PET-OMat-S (machine-learned potential) run on NaBaBi in P4/nmm finished: Hill-averaged shear modulus GH = 14.30 GPa, polycrystalline Young's modulus (Hill) = 35.38 GPa, elastic constant C11 = 44.74 GPa, elastic constant C12 = 11.04 GPa, elastic constant C13 = 14.79 GPa, elastic constant C33 = 32.44 GPa
r2SCAN+rVV10+SOC run on Cd5HgSe4Te2 in P3m1, +4.5% uniaxial strain along [11-20] finished: computed band-gap energy = 0.00 eV
HISS+SOC run on NiAuIn in Imma finished: electronic DOS in a window of about ±0.2 eV centered on the Fermi energy = 0.358 states/eV per atom
LDA (VWN) run on Mn3Rh in Pm-3m, +2.25% biaxial strain in the (001) plane finished: net magnetic moment μ = 0.00 μB per atom
DFT-HSE06 run on Li2H4O2BrI in Pmm2, -1% uniaxial strain along [001] finished: computed minimum direct band gap = 5.005 eV
rVV10 run on ZrSn3S3Se5 in P3m1 finished: lowest optical phonon frequency at Γ (imaginary shown as negative) = 15.72 cm⁻¹
DFT-HSE06 run on K2ZnO2 in I4/mmm finished: enthalpy of formation = -1.31 eV per atom
TASK run on YBiO2S in P3m1 finished: computed minimum direct band gap = 4.069 eV
r2SCAN+rVV10 run on Ir2RhP3I5Cl in Cm (remark: doubtful: it includes the strain energy of another functional's geometry) finished: enthalpy of mixing ΔH_mix from the P31m end members Rh3P3I5Cl and Ir3P3I5Cl = -2.079 meV per atom
PET-OMAD-S (machine-learned potential) run on MgO in Fm-3m, -2% uniaxial strain along [001] finished: energy difference ΔE with respect to the unstrained lattice = 3.179 meV per atom, uniaxial stress (+ tensile, − compressive) = -5.625 GPa
rVV10 run on InGeS3 in P-31m (remark: without LO-TO splitting) finished: highest-frequency Γ mode without LO–TO splitting = 362 cm⁻¹
PET-OMat-S (machine-learned potential) run on TiMoSiC3 in P3m1 finished: cell volume per atom = 12.2 Å³ per atom
DFT-PBEsol run on HfCr5Ga2 in P-4m2 finished: electronic DOS in a window of about ±0.2 eV centered on the Fermi energy = 0.841 states/eV per atom
DFT-HSE06 run on BaHf2As2 in I4/mmm finished: computed band-gap energy = 0.00 eV
DD-RSH-CAM run on GaAlBSb3 in C222_1 finished: computed minimum direct band gap = 0.983 eV
DFT-r2SCAN run on YPd2Al3 in P6/mmm, +3% biaxial strain in the (10-10) plane finished: c = 4.330 angstrom, density ρ = 5.835 g/cm³, average nearest-neighbor distance ⟨dNN⟩ = 2.716 angstrom, shortest Al–neighbor distance in the first coordination shell = 2.646 angstrom, maximum distance from Al to its first-shell neighbors = 2.761 angstrom, perpendicular strain ε⊥ along the (10-10) normal = -1.920 %